Calculated properties

amorphous InGaZnO4 (cooled at 270 K/ps), O atom (bonded to 2 In and 1 Zn; 3.01 Å from the defect) at interstitial H (charge -1; as a hydroxyl; nearest metals Ga at 2.5 Å, Zn at 2.6 Å, Ga at 2.6 Å, In at 2.8 Å and Ga at 3.0 Å)
functional: DFT (r2SCAN)
remark: such values missed their lab check; a learned potential made the glass; metals trap two of the electrons, and in HSE06 such forms are almost never as stable as charge +1; includes a lasting rearrangement of the glass
quadrupole coupling C_Q of ¹⁷O: 3.72 MHz
field-gradient asymmetry η: 0.54

amorphous mixed oxide of indium, gallium and zinc in the atomic proportions 10:1:1, O atom (bonded to 3 In and 1 Zn; 3.79 Å from the defect) at an O vacancy (charge +2; the missing O was bonded to 2 In and 1 Zn; nearest metals In at 2.1 Å, Zn at 2.2 Å, In at 2.6 Å, In at 3.3 Å and In at 3.4 Å)
functional: DFT (r2SCAN)
remark: such values missed their lab check; a learned potential made the glass
quadrupole coupling C_Q of ¹⁷O: 2.38 MHz
field-gradient asymmetry η: 0.13

amorphous mixed oxide of indium, gallium and zinc in the atomic proportions 2:1:2, O atom (bonded to 2 In and 1 Ga; to 2 In, 1 Ga and 1 Zn without the defect; 2.71 Å from the defect) at an O vacancy holding one H (charge -1; as H on metal; the missing O was bonded to 3 In and 1 Ga; nearest metals Ga at 1.6 Å, In at 2.2 Å, In at 2.4 Å, In at 2.5 Å and Ga at 3.4 Å)
functional: DFT (r2SCAN)
remark: such values missed their lab check; a learned potential made the glass; it may ionize in a larger cell; metals trap two of the electrons, and in HSE06 such forms are almost never as stable as charge +1; includes a lasting rearrangement of the glass
quadrupole coupling C_Q of ¹⁷O: 3.77 MHz
field-gradient asymmetry η: 0.44

amorphous mixed oxide of indium, gallium and zinc in the atomic proportions 1:2:1, O atom (bonded to 1 In, 1 Ga and 1 Zn; 3.33 Å from the defect) at an O vacancy (charge 0; the missing O was bonded to 1 In, 2 Ga and 1 Zn; nearest metals Ga at 1.6 Å, In at 1.7 Å, Ga at 2.1 Å, Zn at 2.5 Å and Zn at 3.6 Å)
functional: LAK on r²SCAN geometries
remark: such values missed their lab check; a learned potential made the glass
quadrupole coupling C_Q of ¹⁷O: 4.29 MHz